Simulation summary

L10 PdPt was studied in CHGNet 0.3.0 (machine-learned potential), where its average volume per atom equals 16 A^3/atom.
manganese silicon nitride [Pna21] (spins ferromagnetic) was studied in DFT (PBEsol), where its net magnetic moment μ equals 1.2 μB/atom.
Within PBE+U, CaV2F10 [C2] is found to have an E_form of -3.3 eV/atom.
Within PET-OMAD-S (machine-learned potential), Zr5C3Si2 [C2/m] (at 3 GPa) is found to have an average volume per atom of 15 A^3/atom.
Pb2TiNbO6 [P4/mmm] (-1.5% biaxial strain in the (001) plane) was studied in DFT (PBE), where its out-of-plane strain ε_⊥ for the (001) orientation equals 1.185 %.
Cs2MgNiF6 [P4/mmm] was studied in PBE+U, where its average volume per atom equals 15 A^3/atom.
Within DFT (PBE), HgGaS2Cl [P2/m] (on the lattice of CdGaS2Cl) is found to have an average nearest-neighbor distance ⟨d_NN⟩ of 2.496 Å and an average Hg-site bond length (6 nearest neighbors) of 2.732 Å.
Within DFT (PBE), PbFe2ZrO6 [R3] (+1% uniaxial strain along [0001]) is found to have a highest spin magnetic moment among all atomic sites of 3.746 Bohr magnetons, a ΔE vs. the undeformed cell of 0.410 meV atom⁻¹ and a σ (uniaxial, tension positive) of 1.305 GPa.